According to HSE06 on r2SCAN geometries, an In atom (neighbours O at 2.06, 2.08, 2.14, 2.25 and 2.38 Å; nearest metal In at 3.19 Å; 2.09 Å from the defect) at an O vacancy (charge +1; the missing O was bonded to 4 In; nearest metals In at 2.1 Å, In at 2.1 Å, In at 2.4 Å, In at 2.4 Å and Ga at 3.8 Å) in amorphous In-Ga oxide (In:Ga = 2:1) (remark: a learned potential made the glass; it may ionize in a larger cell) has a local s spin magnetization inside the PAW sphere of 0.038 electrons, an on-site p spin magnetisation within the PAW radius of 0.036 electrons and a d-orbital spin population in the atom's PAW sphere of 0.013 electrons. According to one-shot HSE06 on r2SCAN+rVV10 orbitals and geometries, a freestanding (111)-oriented Hf0.5Zr0.5O2 thin film 5 cation layers thick, cut from the ferroelectric orthorhombic Pca2_1 phase (4 HF adsorbed for every 45 Å² of each face, alternately stacked Hf and Zr planes, polar direction parallel to c) (remark: not checked against measurements; some molecules are loosely bound and turn easily; sensitive to the arrangement of H; the k-mesh can miss a band edge) has an electron affinity (EA) based on the bulk conduction band edge, on the face with positive polarisation charge of 0.63 eV and an electron affinity E_vac − EC (bulk EC, surface with negative bound polarization charge) of 3.87 eV. At the RPBE//rev-vdW-DF2 level, the reaction Co(acac)3* + H* → Co(acac)2* + Hacac* on Si-terminated CoSi2(111) (Hacac: acetylacetone (enol), acac: acetylacetonate) (remark: this method puts whole depositions too far uphill) shows a reaction energy with each species adsorbed separately of -0.02 eV. According to rev-vdW-DF2, the reaction Al(CH3)2BrCl* → Al(CH3)2Br* + Cl* on Al-terminated γ-TiAl(110) (remark: this method puts whole depositions too far uphill) has a reaction energy with each species adsorbed separately of -0.03 eV. According to r2SCAN+rVV10, Zn-doped monoclinic ZrO2 (P21/c) with Zn on 6.25% of cation sites and charge-compensating vacancies on 3.12% of O sites (unstressed, disorder represented by a single Zr30Zn2O62 quasirandom cell) (remark: not checked against measurements) has a Hill average of the bulk modulus, KH of 175 GPa and a shear modulus G (VRH) of 85 GPa. At the r2SCAN + T-matrix and Boltzmann transport level, the point defect Au_Si in 3C-carborundum (defect conc. 1E20/cm³, zero charge, 3 unpaired e⁻) (remark: this method missed its lab check; leaves out scattering by the defect's spin or reorientation) shows a phonon heat conductivity at a temperature of 200 K of 206 W/m·K, a phonon heat conductivity at a temperature of 400 K of 148 W/m·K and a phonon heat conductivity at a temperature of 600 K of 113 W/m·K. At the PBEsol on r2SCAN+rVV10 geometries level, a freestanding (001)-oriented HfO2 thin film 6 cation layers thick, cut from the ferroelectric orthorhombic Pca2_1 phase (polar axis [001], (1×2) surface cell of 52 Å² with 1 × (OH⁻ adsorbed on the P+ surface, H⁺ on the P− surface)) (remark: not checked against measurements) shows a bulk energy of the parent phase with respect to monoclinic P21/c bulk of 60.0 meV per cation. At the r2SCAN+rVV10//rev-vdW-DF2 level, CHC_ads on platinum (111) (remark: the same calculation in rev-vdW-DF2 missed its lab check) shows a reaction energy of formation from gaseous CH4 and gaseous H2 of 2.94 eV. According to DFT-r2SCAN, interstitial Ir in organosilicate glass (SiCOH) with a CH3/Si ratio of 2/3 (charge: +1, configurational average over supercells) (remark: the glass is a bond-switching model) has a Q_Bader(Ir) at the initial minimum of the migration path of 0.08 e, a net spin moment at the start of migration of 0 μB, a nearest-neighbor distance of Ir in the initial state of migration of 1.55 Å and a lattice strain energy of the amorphous network before the migration jump of 8.36 eV. At the r2SCAN+rVV10 level, one Ne atom in amorphous hydrogenated silicon carbonitride (a-SiCN:H) containing 39 at.% hydrogen (Si36N22C28H54 model) (at the transition state in the bottleneck of one simulation cell, centered 2 Å from the nearest atom of the unperturbed glass, shortest contact Ne···H 2.13 Å) (remark: the glass is a bond-switching model) shows a Bader effective charge of neon of -0.03 e, a maximum atomic displacement of the glass of 0.28 Å and a deformation energy of the glass of 0.03 eV. At the optB88-vdW//rev-vdW-DF2 level, Ru(C2H5)Cl3_ads on ruthenium (0001) (remark: the same calculation in rev-vdW-DF2 missed its lab check) shows a ΔEf [Ru(s), CH4(g), HCl(g), H2(g) reference] of -2.18 eV. At the r2SCAN+rVV10 level, scandium-doped tetragonal HfO2 (space group P42/nmc) with Sc on 6.25% of its cation sites and compensating vacancies on 1.56% of its O sites (lattice-matched to the polar phase's (111) plane under +3% biaxial strain, own minimum-energy orientation, cation disorder from a single Hf30Sc2O63 SQS) (remark: the tetragonal cell is distorted, and is tetragonal only on average) shows a volume per cation of 33.81 Å3 and a mean in-plane stress (tensile positive) of 3.5 GPa.